First-principles data

With DFT-PBEsol, we obtain for amorphous solid Ta36Si24C40 (generated by melt quenching) (remark: some light atoms bonded to each other; a learned potential made the glass) a density of states at the Fermi level of 0.32 states/(eV atom). With PBEsol + non-self-consistent spin-orbit coupling on rescaled r2SCAN geometries, we obtain for an unsupported 3.04-nm-thick nanosheet with (111) faces, made of ZrN (zirconium nitride) in Fm-3m (atomic layers: 23, termination: Zr on both faces) (remark: functionals differ widely on its moments; run without spin, though it may be magnetic) a density of states at the Fermi level of 0.468 states/(eV atom).